DFT results

At the DFT-r2SCAN level, Ni_Al at the (211) twin boundary in θ-CuAl₂ (2.71 solute atoms per nm²) (remark: may include another fault beside the boundary) shows a nearest-neighbour Ni–Al spacing (minimum) of 2.47 angstrom, a nearest-neighbour Ni–Cu spacing (minimum) of 2.50 angstrom and an expansion normal to the boundary relative to the clean boundary of -0.11 angstrom.